ordered Hf0.5Zr0.5Cl4 (P2), +1.5% (001) biaxial strain, out-of-plane dimension fixed / PBE+D3(BJ) (remark: doubtful) / directionally averaged hole effective mass (harmonic mean): 2.237 m_e
WMo3S8 (P-6m2) / GFN1-xTB (tight binding) (remark: doubtful: it relaxed to a cell whose proportions differ from the given one's by over 8%) / directionally averaged hole effective mass (harmonic mean): 0.862 m_e / shear modulus (VRH average): 27.12 GPa / E_VRH: 70.03 GPa / C11: 163.0 GPa / C12: 41.63 GPa
silver plumbite (C2/c), -3% [100] uniaxial strain / GGA-PBE (remark: doubtful) / directionally averaged hole effective mass (harmonic mean): 0.966 m_e
strontium bismuth tantalum oxide (Sr2BiTaO6) (Pmm2), in the unit cell of Ca2BiTaO6 / TPSS (remark: doubtful) / directionally averaged hole effective mass (harmonic mean): 1.125 m_e
cadmium tin oxide (CdSnO2) (P4/nmm), external pressure of 1.5 GPa / DFT-LDA / directionally averaged hole effective mass (harmonic mean): 0.623 m_e
GaYO3 (P3m1) / WC (remark: doubtful) / directionally averaged hole effective mass (harmonic mean): 1.354 m_e
Mg4TeSe3 (P-43m) / TASK (remark: doubtful) / directionally averaged hole effective mass (harmonic mean): 0.655 m_e
Ti2N2O (Cmc21), +1.5% biaxial strain in the (010) plane, other dimensions held / AM05 (remark: doubtful) / directionally averaged hole effective mass (harmonic mean): 1.726 m_e
Tl3ClBr2 (P-6m2), (0001) biaxial strain, ε = +2.4% / GGA-PBE / directionally averaged hole effective mass (harmonic mean): 0.454 m_e / strain energy: 2.647 meV/atom / mean in-plane stress (negative in compression): 0.504 GPa
lead niobate (R3) / GGA-PBE / directionally averaged hole effective mass (harmonic mean): 2.219 m_e
ScInSi2O7 (C2) / mBJ / directionally averaged hole effective mass (harmonic mean): 2.671 m_e
calcite (calcium carbonate) / GGA-PBEsol / directionally averaged hole effective mass (harmonic mean): 2.505 m_e
ordered AlP0.6As0.4 (R3m), (0001) biaxial strain, ε = +4.5% / PBE+D3(BJ) / directionally averaged hole effective mass (harmonic mean): 0.287 m_e
diantimony trisulfide, two-dimensional structure, in the unit cell of Sb2Se3 / r²SCAN (remark: doubtful) / directionally averaged hole effective mass (harmonic mean): 0.743 m_e
LiFeC2O6 (R32) / SCAN (remark: doubtful) / directionally averaged hole effective mass (harmonic mean): 2.875 m_e
Cu2InGaO4 (C2/m), +1% uniaxial strain along [001] / GGA-PBEsol (remark: doubtful) / directionally averaged hole effective mass (harmonic mean): 2.444 m_e